Within optB88-vdW//r2SCAN+rVV10, the reaction Hf(MeCp)2Me(OMe) → Hf(MeCp)2(OMe)* + Me* (Hf(MeCp)2Me(OMe) = methoxo(methyl)bis(methylcyclopentadienyl)hafnium) at a full inhibitor layer of aniline (bound by aniline → C6H6N* + ½ H2; 2.7 per nm²) on W(110) (clean surface) (surface cell area 1.48 nm²) (remark: not checked against measurements; from a constrained structure, not a true saddle; its electronic state is in doubt) is found to have an energy of the transition state with respect to the separated reactants of 2.10 eV, a transition-state energy relative to the adsorbed state of 3.28 eV and a ΔE‡ shift of the TS level by the inhibitor (inhibited − uninhibited, best site on each) of 4.51 eV.

Tricarbonyl(trimethylenemethane)ruthenium adsorbed on a full inhibitor layer of p-toluidine (bound by toluidine → C7H8N* + ½ H2; 5.6 per nm²), less one molecule per cell, on clean TiN(100) (surface cell area 1.78 nm²) was studied in r2SCAN+rVV10 (remark: not checked against measurements; its electronic state is in doubt), where its adsorption energy for molecular (undissociated) adsorption, negative if favourable equals -0.50 eV.

Within r2SCAN+rVV10, bis(cyclopentadienyl)ruthenium adsorbed on α-cristobalite SiO2(101) with 4.9 Si-H per nm² (1.63 nm² cell) (remark: not checked against measurements) is found to have an adsorption energy for molecular (undissociated) adsorption, negative if favourable of -0.48 eV.

Within rev-vdW-DF2//r2SCAN+rVV10, the reaction HfCl4 → HfCl3* + Cl* at a full inhibitor layer of butanethiol (bound by BuSH + OH* → C4H9S* + H2O; 5.8 per nm²) on hydroxylated (0001) surface of hexagonal La2O3 with 10.0 OH groups per nm² (surface cell area 1.20 nm²) (remark: not checked against measurements; includes a rearrangement of the surface; other bonds change too; the inhibitors move aside, over an unknown barrier; the slab has a lower form; the surface has many forms, and lower ones may exist) is found to have a ΔE_rxn (separated reactants → adsorbed products) of 1.39 eV.

The reaction MoO2Cl2 → MoO2Cl* + Cl* at a full inhibitor layer of aniline (bound by aniline → C6H6N* + ½ H2; 3.3 per nm²), less one molecule per cell, on bare Ru(10-10) (0.92 nm² cell) was studied in optB88-vdW//r2SCAN+rVV10 (remark: not checked against measurements; its electronic state is in doubt; r2SCAN+rVV10's magnetism here may be an artefact), where its ΔE_rxn (separated reactants → adsorbed products) equals -1.70 eV.

The reaction [C4H9O3P]H* + Hf(NEtMe)4 → [C4H9O3P]Hf(NEtMe)3* + HNEtMe (Hf(NEtMe)4 = tetrakis(ethylmethylamido)hafnium) at a full inhibitor layer of butylphosphonic acid (bound by BuPO3H2 → PC4H10O3* + ½ H2; 5.4 per nm²), less one molecule per cell, on bare Cu(111) (1.48 nm² cell, gas at 10 Pa) was studied in transition-state theory on optB88-vdW//r2SCAN+rVV10 (remark: not checked against measurements; a chelated product may be lower; a product has no bond to the surface, and might desorb; the reference layer relaxed to a lower form; the separated products may be too high; with estimated vibrations), where its log10(k_des/s⁻¹) of the gaseous product at 250 °C equals 8.9.

The reaction FC6H4NH2* → FC6H4NH2 at a full inhibitor layer of FC6H4NH2 (bound by FC6H4NH2 + OH* → C6H5NF* + H2O; 3.3 per nm²) on OH-terminated amorphous HfO2 (6.7 OH nm⁻²) (surface cell area 1.19 nm²) was studied in r2SCAN+rVV10 (remark: this method missed its lab check on layers' densities and losses; one patch of a glass that a learned potential made), where its reaction energy excluding product desorption equals -0.03 eV, its E_rxn, separated final state equals 1.27 eV and its gaseous product desorption energy equals 1.31 eV.

The reaction Ru(dmbd)(CO)3 → Ru(dmbd)(CO)2* + CO (Ru(dmbd)(CO)3 = tricarbonyl(2,3-dimethylbutadiene)ruthenium) on bare amorphous Al2O3 (1.11 nm² cell, gas at 10 Pa) was studied in transition-state theory on r2SCAN+rVV10 (remark: this method missed its lab check on sticking probabilities; one patch of a glass that a learned potential made), where its log10 of the net turnover frequency in s⁻¹ at 150 °C, neglecting competing reactions equals -2.0, its log10 of the net turnover frequency in s⁻¹ at 250 °C, neglecting competing reactions equals -2.0, its log10 of the net turnover frequency in s⁻¹ at 350 °C, neglecting competing reactions equals -2.0 and its log10 of the net turnover frequency in s⁻¹ at 450 °C, neglecting competing reactions equals -1.9.

Within r2SCAN+rVV10, MoCl5 adsorbed on a full inhibitor layer of butanethiol (bound by BuSH + OH* → C4H9S* + H2O; 3.8 per nm²) on OH-terminated disordered RuO2 layer on Ru(0001) at 3.8 OH/nm², modelling native ruthenium oxide (surface cell area 1.57 nm²) (remark: not checked against measurements; one patch of a glass that a learned potential made; the adsorbed precursor is ionized, so this holds only at about one per cell) is found to have an adsorption energy for molecular (undissociated) adsorption, negative if favourable of -1.31 eV.

Within r2SCAN+rVV10, H2 adsorbed on amorphous Ta2O5 with 4.7 OH per nm², carrying the product of Ru(PhEt)(Et-chd) → RuC8H12* + C8H10* (and then C8H10 leaves to the gas) (1.27 nm² cell) (remark: includes a rearrangement of the surface; one patch of a glass that a learned potential made; the precursor's own reaction is doubtful; the slab has a lower form) is found to have a d(H_ads–Ru_surf), shortest of 1.71 Å, a maximum H-H bond elongation in the molecule upon adsorption of 19 % and a net molecular charge in the adsorbed state (Bader partitioning) of -0.07 e.

Within transition-state theory on ωB97M-V//r2SCAN+rVV10, the reaction C4H11O3Si* + H2 → Si(nBu)(OH)3 + H* at a full inhibitor layer of butyltrihydroxysilane (bound by Si(nBu)(OH)3 + NH2* → SiC4H11O3* + NH3; 3.4 per nm²) on amorphous Si3N4 with 4.3 NH2 and 4.3 NH per nm² (1.16 nm² cell, gas at 10 Pa) (remark: r2SCAN+rVV10 missed its lab check on layers' densities and losses; its edge-sharing tetrahedra may be unusually reactive; one patch of a glass that a learned potential made; the slab has a lower form) is found to have an Arrhenius activation energy of the reaction from the adsorbed state at 250 °C of 2.99 eV, a log10 of the forward rate constant from the adsorbed state (s⁻¹) at 250 °C of -18.1, a log kb (base 10, backward reaction, s⁻¹) at 250 °C of -3.1, an EA (Arrhenius) for volatile product desorption at 250 °C of 1.16 eV, a log10(k_des/s⁻¹) of the gaseous product at 250 °C of 9.2 and a log10 of the probability of reaction per gas-surface collision at 250 °C of -31.7.

The reaction O-H* + Ru(tmm)(CO)3 → O-Ru(CO)3(tmm·H)* (Ru(tmm)(CO)3 = tricarbonyl(trimethylenemethane)ruthenium) at a full inhibitor layer of (dimethylamino)trimethylsilane (bound by SiMe3(NMe2) + H* → SiC3H9* + C2H7N; 2.3 per nm²), less one molecule per cell, on hydroxylated rutile SnO2(110) surface, terminal OH density 4.7 nm⁻² and bridging OH density 4.7 nm⁻² (surface cell area 1.29 nm²) was studied in r2SCAN+rVV10 (remark: sensitive to the slab's thickness), where its net Bader charge of the reacting O atom at the TS equals -1.24 e, its net Bader charge of the reacting H atom at the TS equals 0.29 e, its net Bader charge of the reacting Ru atom at the TS equals 0.95 e and its net Bader charge of the reacting C atom at the TS equals -0.23 e.

The reaction Hf(NMe2)4 → C8H23HfN4* + H* (by C-H scission, with the H going to the surface's N; Hf(NMe2)4 = tetrakis(dimethylamido)hafnium) on bare TaN(100) (cubic, distorted) (surface cell area 1.54 nm²) was studied in RPBE//r2SCAN+rVV10 (remark: not checked against measurements; a structure isn't fully relaxed; its electronic state is in doubt; the ideal slab's distortion is peculiar to this cell), where its ΔE_rxn (separated reactants → adsorbed products) equals 1.10 eV.

The reaction O-H* + MoCl5 → O-MoCl4* + HCl at a full inhibitor layer of ethanol (bound by EtOH + OH* → C2H5O* + H2O; 3.4 per nm²) on amorphous WO3 with 4.1 OH/nm² (model of the native oxide on W) (surface cell area 1.46 nm²) was studied in r2SCAN+rVV10 (remark: not checked against measurements; a surface atom is drawn up, over an unknown barrier; from a constrained structure, not a true saddle; one patch of a glass that a learned potential made; the products lie above the transition state), where its energy of the transition state with respect to the separated reactants equals -0.48 eV and its ΔE‡ shift of the TS level by the inhibitor (inhibited − uninhibited, best site on each) equals -0.28 eV.

Tetrakis(dimethylamido)hafnium adsorbed on a full inhibitor layer of aniline (bound by aniline → C6H6N* + ½ H2; 3.0 per nm²), less one molecule per cell, on Rh(111) (clean surface) (surface cell area 0.99 nm²) was studied in transition-state theory on r2SCAN+rVV10 (remark: not checked against measurements; r2SCAN+rVV10's magnetism here may be an artefact; with estimated vibrations), where its Arrhenius parameter Ea of molecular desorption at 250 °C equals 1.50 eV, its log10(ν_des / s⁻¹) for desorption of the intact molecule at 250 °C equals 23.7, its log10(k_des/s⁻¹) for molecular desorption at 150 °C equals 5.8, its log10(k_des/s⁻¹) for molecular desorption at 250 °C equals 9.2 and its log10(k_des/s⁻¹) for molecular desorption at 350 °C equals 11.5.

Within ωB97M-V//r2SCAN+rVV10, the reaction MoH(MeCp)(CO)(NO)* + H2 → MoH2(CO)(NO)* + MeCpH on Si(100)-(2×1), with one H on each dimer atom, carrying the product of Mo(MeCp)(CO)2(NO) → Mo(MeCp)(CO)(NO)* + CO (surface cell area 1.18 nm²) (remark: not checked against measurements; other bonds change too) is found to have a ΔE_rxn (separated reactants → adsorbed products) of 1.37 eV and a gaseous product desorption energy of 1.79 eV.

The initial uptake of Mo(CO)6 with no inhibitor on bare Mo(110) versus aminated monoclinic HfO2(001), with 3.8 bridging NH2 and 3.8 bridging OH per nm² (partial pressure of the precursor: 10 Pa) was studied in transition-state theory on rev-vdW-DF2//r2SCAN+rVV10 (no better than guessing on published processes) (remark: this method missed its lab check on sticking probabilities; first steps on ideal surfaces, not a film's selectivity; the limits are for a further step that takes 1 s or no time; the slab has a lower form; this approach missed its lab check on selectivity; uptake on Mo(110) may be too high), where its lower limit of log10 of the uptake rate on Mo(110) over that on nitrided HfO2 (150 °C) equals 8.6, its lower limit of log10 of the uptake rate on Mo(110) over that on nitrided HfO2 (250 °C) equals 8.0, its lower limit of log10 of the uptake rate on Mo(110) over that on nitrided HfO2 (350 °C) equals 7.6, its upper limit of log10 of the uptake rate on Mo(110) over that on nitrided HfO2 (150 °C) equals 16.0, its upper limit of log10 of the uptake rate on Mo(110) over that on nitrided HfO2 (250 °C) equals 13.8 and its upper limit of log10 of the uptake rate on Mo(110) over that on nitrided HfO2 (350 °C) equals 12.2.

Within transition-state theory on rev-vdW-DF2//r2SCAN+rVV10, ethanol adsorbed on wurtzite CoO(0001) with 5.7 bridging OH per nm² (a model of cobalt's native oxide) (1.40 nm² cell) (remark: not checked against measurements; includes a rearrangement of the surface; this method nearly closes the oxide's gap) is found to have an Arrhenius parameter Ea of molecular desorption at 250 °C of 1.02 eV, a log10(k_des/s⁻¹) for molecular desorption at 150 °C of 4.5, a log10(k_des/s⁻¹) for molecular desorption at 250 °C of 6.9, a log10(k_des/s⁻¹) for molecular desorption at 350 °C of 8.4 and a log10(k_des/s⁻¹) for molecular desorption at 450 °C of 9.5.

Bis(ethylcyclopentadienyl)ruthenium adsorbed on a full inhibitor layer of butanethiol (bound by BuSH + OH* → C4H9S* + H2O; 5.5 per nm²), less one molecule per cell, on hydroxylated (0001) surface of wurtzite ZnO with 5.6 bridging OH groups per nm² (surface cell area 1.44 nm²) was studied in transition-state theory on optB88-vdW//r2SCAN+rVV10 (remark: not checked against measurements; the polar slab has an unscreened field; with estimated vibrations), where its log10(k_des/s⁻¹) for molecular desorption at 150 °C equals 10.4, its log10(k_des/s⁻¹) for molecular desorption at 250 °C equals 11.9 and its log10(k_des/s⁻¹) for molecular desorption at 350 °C equals 12.9.

Within RPBE//r2SCAN+rVV10, the reaction C4H9S* + H2 → BuSH + H* at a full inhibitor layer of butanethiol (bound by BuSH → C4H9S* + ½ H2; 6.1 per nm²) on Co(0001) (clean surface) (surface cell area 1.47 nm²) (remark: r2SCAN+rVV10 missed its lab check on layers' densities and losses) is found to have a ΔE_rxn (separated reactants → adsorbed products) of 0.82 eV, a reaction energy from the separated reactants to the separated products of -0.44 eV and a gaseous product desorption energy of -1.25 eV.

Within rev-vdW-DF2//r2SCAN+rVV10, the reaction MoO2Cl2 → MoO2Cl2* (between the inhibitors) at a full inhibitor layer of octylphosphonic acid (bound by OctPO3H2 → PC8H18O3* + ½ H2; 5.9 per nm²), less one molecule per cell, on Mo(110) (clean surface) (surface cell area 1.54 nm²) (remark: not checked against measurements; the reference layer relaxed to a lower form; the top may be a constrained point on the way into the layer) is found to have an energy of the transition state with respect to the separated reactants of 0.68 eV and a transition-state energy relative to the adsorbed state of 1.44 eV.

The reaction Ru(C6H6)(chd·H)* + H2 → RuH(C6H6)* + chd·H2 on a-TiO2 (4.1 OH/nm²) bearing O-Ru(C6H6)(chd·H)* formed by O-H* + Ru(C6H6)(chd) → O-Ru(C6H6)(chd·H)* (supercell area 1.46 nm², p_gas = 10 Pa) was studied in transition-state theory on r2SCAN+rVV10 (remark: not checked against measurements; a lower path may exist; one patch of a glass that a learned potential made), where its Arrhenius activation energy of the reaction from the adsorbed state at 250 °C equals 1.08 eV, its log10 of the first-order pre-exponential factor for reaction of the adsorbed species in s⁻¹ at 250 °C equals 13.0, its log10 of the forward rate constant from the adsorbed state (s⁻¹) at 250 °C equals 2.6, its log kb (base 10, backward reaction, s⁻¹) at 250 °C equals 9.2 and its log10 of the probability of reaction per gas-surface collision at 250 °C equals -10.3.

Within transition-state theory on r2SCAN+rVV10 (no better than guessing on published processes), the initial uptake of bis(ethylcyclopentadienyl)ruthenium with no inhibitor on Ge(100)-(2×1), with one H on each dimer atom versus methylated amorphous SiO2 (a model of SiOCH), with 2.8 Si-CH3 and 1.4 OH per nm² (precursor at 10 Pa) (remark: this method missed its lab check on sticking probabilities; first steps on ideal surfaces, not a film's selectivity; one patch of a glass that a learned potential made; the limits are for a further step that takes 1 s or no time; the slab may have a lower form; this approach missed its lab check on selectivity; uptake on SiOCH may be too high) is found to have a lower limit of the log10 uptake rate ratio (H-terminated Ge/SiOCH) at 150 °C of -2.2 and an upper bound on log10 of the ratio of the uptake rate on H-terminated Ge to that on SiOCH at 150 °C of 1.7.

Within optB88-vdW//r2SCAN+rVV10, the reaction Si(nPr)(OMe)3 → Si(nPr)(OMe)2* + OMe* (with one of the surface's OH pulled off it and onto the Si in the product's settled form, so that the unit has no bond to the surface; Si(nPr)(OMe)3 = trimethoxy(propyl)silane) on Cu2O(100) model of the Cu native oxide, with 5.6 bridging OH sites per nm² (surface cell area 1.43 nm²) (remark: r2SCAN+rVV10 missed its lab check on barriers; a lower path may exist) is found to have a transition-state energy relative to the adsorbed state of 1.21 eV and an energy of the transition state with respect to the separated reactants of 0.03 eV.